{"compound": "Bi2TeI", "space_group": "R-3m, No. 166", "system": "(0001) plane strained biaxially by -3.6%", "method": "HSE06+D3(BJ)", "calculated smallest direct gap [eV]": 0.286}
{"compound": "V2MoO6", "space_group": "P21/c", "method": "PBE+U", "volume [Å³ per atom]": 10.9}
{"compound": "Ge2SbGaS5", "space_group": "P3m1, No. 156", "method": "r²SCAN+rVV10", "remark": "doubtful: the gap is so narrow that the bands may be inverted", "mean electron mass [electron masses]": 0.27}
{"compound": "BN", "space_group": "Fmm2, No. 42", "system": "(010) plane strained biaxially by +0.75%", "method": "rev-vdW-DF2", "lattice constant a [Å]": 2.531, "lattice constant b [Å]": 6.562, "lattice constant c [Å]": 4.377, "density [g/cm³]": 2.267, "mean distance to the nearest neighbour [Å]": 1.460, "shortest distance from N to its first shell of neighbours [Å]": 1.460, "experiment": "unstrained BN (phase not stated): density 2.18 g/cm³ (polycrystal, pyrolytic BN, zero porosity)"}
{"compound": "SbAl5P3As3", "space_group": "Cm", "method": "DFT-r2SCAN", "mean electron mass [electron masses]": 0.45}
{"compound": "LiLaSn2O6", "space_group": "I-42m", "method": "DFT-PBEsol", "energy of formation [eV per atom]": -2.18}
{"compound": "CuBiF4", "space_group": "Cmmm, No. 65", "method": "DFT-PBE", "remark": "doubtful", "density of states within about 0.2 eV of the Fermi level [states/eV per atom]": 0.393}
{"compound": "B20 NiSi", "system": "+1.6% biaxial strain in (001), no Poisson relaxation", "method": "DFT-PBE", "mean distance to the nearest neighbour [Å]": 2.386, "shortest distance from Ni to its first shell of neighbours [Å]": 2.386, "longest distance from Ni to its first shell of neighbours [Å]": 2.491}
{"compound": "TlNaCl2", "space_group": "R-3m, No. 166", "method": "PET-OMAD-S (machine-learned potential)", "energy of formation [eV per atom]": -1.38}
{"compound": "VGe3", "space_group": "Pm-3n, No. 223", "method": "RPBE", "net moment [μB per atom]": 0.41}
{"compound": "2H-MoTe2", "space_group": "P63/mmc", "system": "at 0.5 GPa", "method": "HSE06@PBE", "calculated band gap [eV]": 1.05, "experiment": "MoTe2 (P63/mmc) at ambient pressure: band gap 1.0 eV (indirect, bulk)"}
{"compound": "BaSnHfTiO6", "space_group": "F-43m", "method": "MACE-MPA-0+D3(BJ) (machine-learned potential)", "energy of formation [eV per atom]": -3.00}
{"compound": "RhS2", "space_group": "Pnnm, No. 58", "method": "DFT-PBEsol", "density of states within about 0.2 eV of the Fermi level [states/eV per atom]": 0.712}
{"compound": "PtPdF8", "space_group": "C2, No. 5", "system": "-1% [100] uniaxial strain", "method": "DFT-PBEsol", "remark": "doubtful: the k-points may have missed a band edge, or a crossing of bands", "mean electron mass [electron masses]": 3.70}
{"compound": "ordered GaTe0.5Se0.5", "space_group": "P-6m2, No. 187", "system": "P-6m2 configuration, 35% heteroatomic pairs", "method": "PET-OMAD-S+D3(BJ) (machine-learned potential)", "bulk modulus [GPa]": 37}
{"compound": "CoNi2Si6", "space_group": "I4/mmm, No. 139", "system": "applied [001]–[100] shear of +2.25%", "method": "DFT-PBE", "mean distance to the nearest neighbour [Å]": 2.316, "shortest distance from Co to its first shell of neighbours [Å]": 2.309, "longest distance from Co to its first shell of neighbours [Å]": 2.332}